Compound; Symmetry; Functional; Remark; E_form [eV per atom]; experiment
Ta3NbC4; C2/m; r²SCAN; -; -0.7; -
cubic germanium selenide (GeSe); F-43m; rev-vdW-DF2; -; 0.1; GeSe (Pnma): formation enthalpy = -50.3 kJ/mol (298.15 K)
NiPdSi2; P21/m; GGA-PBE; -; -0.5; -
hexagonal LiBaBi; P-62m; GGA-PBE; -; -0.8; -
orthorhombic ordered In0.75Al0.25Sb0.75As0.25; Pmmm; LDA; -; 0.0; -
monoclinic ordered Sr0.5Ba0.5Mg2Sb2; P2/m; GGA-PBEsol; -; -0.8; -
rhombohedral Si2CGe; R3m; revPBE; -; 0.4; -
wurtzite GaP; P63mc; LDA; -; -0.4; GaP (F-43m): formation enthalpy = -0.52 eV/atom (298 K)
monoclinic Y5V2O12; C2/m; PBE+U; -; -3.5; -
Hf9Mo3CrCo; P63/mmc; GGA-PBE; -; -0.1; -
orthorhombic Y2MoCrO7; Imma; PBE+U; -; -3.1; -
hexagonal NaLaNi4Si2; P-6m2; LDA; doubtful: it includes the strain energy of another functional's geometry; -0.4; -
Tb9CoNi4Ge8; Immm; GGA-PBE; -; -0.7; -
cubic NaTlCl3; Fm-3m; LDA; -; -1.2; -
Ba3VO5; I4/mcm; GGA-PBE; -; -2.7; -
monoclinic ordered Ga1.5Al0.5NP; Cm; GGA-PBE; doubtful: it includes the strain energy of another functional's geometry; -0.4; -
mullite-type Bi2Ga2Al2O9; -; GGA-PBEsol; -; -2.2; -
beta-tin nitride; -; GGA-PBEsol; -; 0.1; -
orthorhombic SrCaZrVO6; Pmmm; GGA-PBEsol; -; -3.0; -
hexagonal KHfPBr2; P-6m2; PET-MAD-S 1.6 (machine-learned potential); -; -1.4; -
2H-silicon carbide; -; PBE+D3(BJ); -; -0.3; SiC (3C, F-43m): formation enthalpy = -66.9 kJ/mol (300 K)
hexagonal ordered In0.5Ga0.5S; P-6m2; r2SCAN+rVV10; doubtful: it includes the strain energy of another functional's geometry; -0.7; -
monoclinic Sc4Ga3BN8; Pm; PET-OMAD-S (machine-learned potential); -; -1.1; -
hexagonal barium germanate (BaGeO3); P63/mmc; LDA; doubtful: it includes the strain energy of another functional's geometry; -2.5; -